Simulation summary

In the lab, bulk LiNbO3 (R3c) shows a smallest direct gap of 4.0 eV (single crystal, 298 K, direct transition). Calculations on the (0001) surface of ilmenite-type LiNbO3 (space group R-3) (18.9 Å film) with HSE06@PBE yield a computed minimum direct band gap of 5.920 eV.
With HSE06@PBE, we obtain for 2H-AlAuO2 (space group P63/mmc, No. 194) a computed minimum direct band gap of 2.556 eV.
Measurements on CdTe (F-43m) find a band gap of 1.5 eV (sphalerite, at Γ). Calculations on zinc blende CdTe with DFT-HSE06 yield a computed minimum direct band gap of 1.603 eV.
Calculations on a 2D sheet of CdI2-type HfS2 (2L) with HSE06@PBE yield a computed minimum direct band gap of 3.062 eV.